First-principles data

compound & case & theory & remark & result \\
\hline
pristine Si(100) in the p(2×2) asymmetric-dimer structure & one impact of a neutral 25 eV Kr atom, incident along the normal, on a line that passes 1.79 Å from Si at the top and 0.84 Å from Si 1.4 Å below the top, slab at 0 K, depths below the host's highest atom, negative above it & r²SCAN molecular dynamics & one trajectory, not a mean & total kinetic energy of the slab atoms after 1.3 fs 0.00 eV; total kinetic energy of the slab atoms after 9.8 fs 0.00 eV; total kinetic energy of the slab atoms after 18.5 fs 0.02 eV; total kinetic energy of the slab atoms after 27.2 fs 0.16 eV; total kinetic energy of the slab atoms after 36.3 fs 0.81 eV; total kinetic energy of the slab atoms after 46.3 fs 2.55 eV \\
NH2/H-terminated AlN(10-10) (one NH2 on each surface Al, one H on each surface N) & band of the free N-H stretch of hydrogen-bonded NH2 bonded to Al (one mode per cell) at the reacting site before the step N-H* + N-Hf(NH2)3* → (N)2Hf(NH2)2* + NH3 (earlier: HfCl4 binds at N-H and loses Cl as HCl, then NH3 replaces the grafted group's Cl with NH2, releasing HCl (three times)), 0.9 nm² cell & GGA-PBEsol & another conformer than in r2SCAN+rVV10 & harmonic normal-mode frequency 3491 cm⁻¹ \\